DFT results

We ran r2SCAN+rVV10 on the etch step (*O)SiF3 + HF(g) + HF(g) → *OH + HF(g) + SiF4(g) (HF breaking the last Si-O back bond, with a second HF as the proton's relay; once the site has reacted with 2 HF) on α-quartz SiO2(10-10) with 7.6 vicinal silanols per nm² (1.31 nm² cell) and found that its zero-point contribution to the pre-reaction co-adsorption energy of the two molecules is 0.17 eV and its ΔZPE of reaction (isolated reactants to isolated products) is 0.08 eV.
We ran r2SCAN meta-GGA on an O atom (neighbours Ga at 1.87 Å (which has 4 O), Ga at 1.88 Å (5 O), Ga at 1.98 Å (4 O); 2.66 Å from the defect) at interstitial H (charge -1; as H on metal; nearest metals Ga at 1.5 Å, Ga at 2.4 Å, Ga at 2.6 Å, Ga at 3.0 Å and Ga at 3.1 Å) in amorphous Ga-Zn-O with Ga:Zn = 5:1 (remark: such values missed their lab check; a learned potential made the glass; usually not the lowest form at this charge) and found that its nuclear quadrupole coupling constant C_Q of ¹⁷O is 3.73 MHz and its asymmetry parameter of the nuclear quadrupole interaction is 0.51.